| compound | symmetry | method | result |
|---|---|---|---|
| tetragonal NiPd6Ta2 | P4_2/mnm, no. 136 | r2SCAN meta-GGA | mean Bader basin volume (Ta) 12.9 Å³; mean Bader basin volume (Ni) 11.8 Å³; mean Bader basin volume (Pd) 15.9 Å³ |
| rhombohedral Co3GeY2 | R-3m, no. 166 | r2SCAN meta-GGA | nearest neighbours (Co–Co) 2.55 Å; nearest neighbours (Co–Ge) 2.65 Å; nearest neighbours (Y–Co) 2.99 Å |
| C10H5IO3 | P-1 | r2SCAN + spin-orbit coupling | valence spin splitting 0.00 meV; valence spin splitting coefficient α 0.00 eV Å; conduction spin splitting 0.00 meV; conduction spin splitting coefficient α 0.00 eV Å |
| cubic Ba2PdCmO6 | Fm-3m, no. 225 | r2SCAN meta-GGA | site moments (Pd) 0.13 μB; site moments (Cm) 5.57 μB; site moments (O) -0.05 μB |